Calculated properties

* amorphous InGaZnO4 of low density (5.24 g/cm³), Zn atom (neighbours O at 1.98, 1.99 and 2.01 Å; H at 1.73 Å; nearest metal Ga at 3.13 Å; 1.73 Å from the defect) at interstitial H (charge -1; as H on metal; nearest metals Zn at 1.7 Å, Zn at 1.8 Å, Zn at 3.5 Å, Ga at 3.6 Å and In at 3.7 Å): r²SCAN (remark: such values missed their lab check; a learned potential made the glass; usually not the lowest form at this charge; includes a lasting rearrangement of the glass) ⁶⁷Zn quadrupolar coupling constant C_Q -8.6 MHz, ηQ 0.24